{"formula": "Fe_6 cluster on the clean GaN(10-10) surface", "case": "most stable structure located, not reacted with the substrate", "xc": "rev-vdW-DF2", "remark": "the same calculation in r2SCAN+rVV10 missed its lab check; a larger cell may hold a lower, longer shape; rests on an intact structure that is metastable against reacting with the surface; the flat form isn't level", "energy to split into adsorbed clusters of 4 and 2 atoms [eV]": 1.38}